Q: What does r2SCAN give for Ti8MnB18 (space group R-3m)?
A: The formation energy per atom is -1.0 eV atom⁻¹.